Calculated properties

Task: estimate the ωB97M-V/SMD//B3LYP-D4 with 12 explicit outer waters result for aqueous [Hf(C6H5O7)(OH)3]²⁻ (octahedral, singlet, ligand bound by 1 alcohol OH and 2 carboxyl O, protonated at coordinated alcohol O; ligand, in any protonation state: citrate).
Answer: total IAO charge on the outer water molecules -0.63 e

Task: estimate the ωB97M-V/SMD//B3LYP-D4 with 12 explicit outer waters result for TeO(H<sub>3</sub>SiO<sub>4</sub>)(OH)<sub>4</sub>⁻ (aq) (octahedral, singlet, ligand bound by 1 O, protonated at O ×3; ligand, in any protonation state: silicate).
Answer: total IAO charge on the outer water molecules -0.01 e

Task: estimate the ωB97M-V/SMD//B3LYP-D4 with 12 explicit outer waters result for [WO<sub>2</sub>F<sub>3</sub>(OH)]²⁻ in aqueous solution (geometry: octahedral, multiplicity: 1).
Answer: total IAO charge on the outer water molecules -0.34 e

Q: What does ωB97M-V/SMD//B3LYP-D4 with 12 explicit outer waters give for [Ni(NO<sub>3</sub>)(H<sub>2</sub>O)<sub>5</sub>]⁺ dissolved in water (octahedral, triplet, ligand bound by 1 O; ligand, in any protonation state: nitrate)?
A: The total IAO charge on the outer water molecules is 0.40 e.

Task: estimate the ωB97M-V/SMD//B3LYP-D4 with 12 explicit outer waters result for aqueous-phase [Fe(C<sub>5</sub>H<sub>7</sub>O<sub>2</sub>)(H<sub>2</sub>O)<sub>4</sub>]2+ (octahedral, sextet, ligand bound by 2 carbonyl O; ligand, in any protonation state: acetylacetonate).
Answer: total IAO charge on the outer water molecules 0.60 e

Q: What does ωB97M-V/SMD//B3LYP-D4 with 12 explicit outer waters give for aqueous-phase [FeCl(OH)(H<sub>2</sub>O)<sub>4</sub>] (octahedrally coordinated, four unpaired electrons, S = 2)?
A: The total IAO charge on the outer water molecules is 0.00 e.

Task: estimate the ωB97M-V/SMD//B3LYP-D4 with 12 explicit outer waters result for aqueous-phase [Zr(H<sub>3</sub>SiO<sub>4</sub>)<sub>2</sub>(OH)<sub>2</sub>(H<sub>2</sub>O)<sub>3</sub>] (pentagonal bipyramidal, singlet, ligand bound by 2 O, protonated at O ×6; ligand, in any protonation state: silicate).
Answer: total IAO charge on the outer water molecules 0.16 e

Q: What does ωB97M-V/SMD//B3LYP-D4 with 12 explicit outer waters give for aqueous-phase [MnCl(H<sub>2</sub>O)<sub>5</sub>]2+ (octahedrally coordinated, four unpaired electrons, S = 2)?
A: The total IAO charge on the outer water molecules is 0.75 e.

Task: estimate the ωB97M-V/SMD//B3LYP-D4 with 12 explicit outer waters result for aqueous [WO2(C9H6NO)(OH)(H2O)] (octahedral, singlet, ligand bound by 1 phenolic O and 1 ring N; ligand, in any protonation state: 8-hydroxyquinolinate).
Answer: total IAO charge on the outer water molecules 0.12 e

Q: What does ωB97M-V/SMD//B3LYP-D4 with 12 explicit outer waters give for aqueous [Hf(C2F3O2)(OH)3(H2O)3] (capped octahedral, singlet, ligand bound by 1 carboxyl O; ligand, in any protonation state: trifluoroacetate)?
A: The total IAO charge on the outer water molecules is 0.05 e.

Task: estimate the ωB97M-V/SMD//B3LYP-D4 with 12 explicit outer waters result for aqueous [HfCl(OH)4(H2O)]⁻ (octahedral, singlet).
Answer: total IAO charge on the outer water molecules -0.28 e

Q: What does ωB97M-V/SMD//B3LYP-D4 with 12 explicit outer waters give for the triply charged cation [Ru(C<sub>6</sub>H<sub>15</sub>NO<sub>3</sub>)(H<sub>2</sub>O)<sub>3</sub>]³⁺ in water (octahedral, doublet, ligand bound by 2 alcohol OH and 1 amine N, protonated at alcohol O and coordinated alcohol O ×2; ligand, in any protonation state: triethanolamine)?
A: The total IAO charge on the outer water molecules is 0.72 e.

Task: estimate the ωB97M-V/SMD//B3LYP-D4 with 12 explicit outer waters result for [SrCl(H<sub>2</sub>O)<sub>7</sub>]⁺ dissolved in water (square antiprismatic, spin multiplicity 1).
Answer: total IAO charge on the outer water molecules 0.29 e

Q: What does ωB97M-V/SMD//B3LYP-D4 with 12 explicit outer waters give for SnF<sub>2</sub>(OH)⁻ (aq) (trigonal pyramidal, spin multiplicity 1)?
A: The total IAO charge on the outer water molecules is -0.32 e.

Q: What does ωB97M-V/SMD//B3LYP-D4 with 12 explicit outer waters give for aqueous [Hg(C6H5N3)(OH)(H2O)]⁺ (T-shaped, singlet, ligand bound by 1 ring N, protonated at ring N; ligand, in any protonation state: benzotriazole)?
A: The total IAO charge on the outer water molecules is 0.13 e.

Task: estimate the ωB97M-V/SMD//B3LYP-D4 with 12 explicit outer waters result for aqueous [Cu(C6H5O)(H2O)5]⁺ (octahedral, doublet, ligand bound by 1 phenolic O; ligand, in any protonation state: phenolate).
Answer: total IAO charge on the outer water molecules 0.31 e

Task: estimate the ωB97M-V/SMD//B3LYP-D4 with 12 explicit outer waters result for MoF<sub>3</sub>(OH)<sub>2</sub>(H<sub>2</sub>O)⁻ (aq) (octahedral, spin multiplicity 3).
Answer: total IAO charge on the outer water molecules -0.07 e

Q: What does ωB97M-V/SMD//B3LYP-D4 with 12 explicit outer waters give for [Co(C<sub>6</sub>H<sub>5</sub>O<sub>3</sub>)(H<sub>2</sub>O)<sub>4</sub>]⁺ dissolved in water (octahedral, quartet, ligand bound by 1 carbonyl O and 1 phenolic O; ligand, in any protonation state: maltolate)?
A: The total IAO charge on the outer water molecules is 0.22 e.

Q: What does ωB97M-V/SMD//B3LYP-D4 with 12 explicit outer waters give for [Co(CH<sub>3</sub>S)(H<sub>2</sub>O)<sub>5</sub>]⁺ dissolved in water (octahedral, quartet, ligand bound by 1 thiol S; ligand, in any protonation state: methanethiolate)?
A: The total IAO charge on the outer water molecules is 0.28 e.

Q: What does ωB97M-V/SMD//B3LYP-D4 with 12 explicit outer waters give for aqueous-phase [Ga(C<sub>2</sub>H<sub>3</sub>N<sub>3</sub>)(OH)(H<sub>2</sub>O)<sub>4</sub>]2+ (octahedral, singlet, ligand bound by 1 ring N, protonated at ring N; ligand, in any protonation state: 1,2,3-triazole)?
A: The total IAO charge on the outer water molecules is 0.62 e.

Task: estimate the ωB97M-V/SMD//B3LYP-D4 with 12 explicit outer waters result for aqueous-phase [La(C<sub>2</sub>H<sub>3</sub>O<sub>2</sub>)(H<sub>2</sub>O)<sub>8</sub>]2+ (tricapped trigonal prismatic, singlet, ligand bound by 1 carboxyl O; ligand, in any protonation state: acetate).
Answer: total IAO charge on the outer water molecules 0.43 e

Q: What does ωB97M-V/SMD//B3LYP-D4 with 12 explicit outer waters give for aqueous-phase [Cd(C<sub>3</sub>H<sub>4</sub>N<sub>2</sub>)(H<sub>2</sub>O)<sub>5</sub>]2+ (octahedral, singlet, ligand bound by 1 ring N, protonated at ring N; ligand, in any protonation state: pyrazole)?
A: The total IAO charge on the outer water molecules is 0.47 e.

Q: What does ωB97M-V/SMD//B3LYP-D4 with 12 explicit outer waters give for aqueous-phase [Ga(C<sub>6</sub>H<sub>5</sub>O<sub>2</sub>)(H<sub>2</sub>O)<sub>4</sub>]2+ (octahedral, singlet, ligand bound by 1 phenolic O and 1 phenolic OH, protonated at coordinated phenolic O; ligand, in any protonation state: catecholate)?
A: The total IAO charge on the outer water molecules is 0.74 e.

Task: estimate the ωB97M-V/SMD//B3LYP-D4 with 12 explicit outer waters result for aqueous [Cu(C3H4N2)2(H2O)3]²⁺ (square pyramidal, doublet, ligand bound by 2 ring N, protonated at ring N ×2; ligand, in any protonation state: imidazole).
Answer: total IAO charge on the outer water molecules 0.38 e

Q: What does ωB97M-V/SMD//B3LYP-D4 with 12 explicit outer waters give for aqueous-phase [Ce(SO<sub>4</sub>)(OH)(H<sub>2</sub>O)<sub>6</sub>] (dodecahedral, doublet, ligand bound by 1 sulfuryl O; ligand, in any protonation state: sulfate)?
A: The total IAO charge on the outer water molecules is -0.03 e.

Task: estimate the ωB97M-V/SMD//B3LYP-D4 with 12 explicit outer waters result for aqueous-phase [Bi(CH<sub>3</sub>N<sub>5</sub>)(OH)(H<sub>2</sub>O)<sub>4</sub>]2+ (pentagonal pyramidal, singlet, ligand bound by 1 ring N, protonated at ring N; ligand, in any protonation state: 5-aminotetrazolate).
Answer: total IAO charge on the outer water molecules 0.40 e

Task: estimate the ωB97M-V/SMD//B3LYP-D4 with 12 explicit outer waters result for aqueous [MoO2Cl2(OH)]²⁻ (trigonal bipyramidal, doublet).
Answer: total IAO charge on the outer water molecules -0.46 e

Q: What does ωB97M-V/SMD//B3LYP-D4 with 12 explicit outer waters give for aqueous-phase [Zn(C<sub>3</sub>H<sub>4</sub>N<sub>2</sub>)<sub>2</sub>(H<sub>2</sub>O)<sub>4</sub>]2+ (octahedral, singlet, ligand bound by 2 ring N, protonated at ring N ×2; ligand, in any protonation state: pyrazole)?
A: The total IAO charge on the outer water molecules is 0.47 e.

Q: What does ωB97M-V/SMD//B3LYP-D4 with 12 explicit outer waters give for aqueous [TiF5(H2O)]²⁻ (octahedral, doublet)?
A: The total IAO charge on the outer water molecules is -0.40 e.

Task: estimate the ωB97M-V/SMD//B3LYP-D4 with 12 explicit outer waters result for aqueous [In(NH3)6]³⁺ (octahedral, singlet).
Answer: total IAO charge on the outer water molecules 0.29 e

Task: estimate the ωB97M-V/SMD//B3LYP-D4 with 12 explicit outer waters result for [VOF(H<sub>2</sub>O)<sub>4</sub>]⁺ dissolved in water (octahedral coordination, spin doublet).
Answer: total IAO charge on the outer water molecules 0.50 e

Q: What does ωB97M-V/SMD//B3LYP-D4 with 12 explicit outer waters give for aqueous [In(C2O4)2(H2O)2]⁻ (octahedral, singlet, ligand bound by 4 carboxyl O; ligand, in any protonation state: oxalate)?
A: The total IAO charge on the outer water molecules is -0.11 e.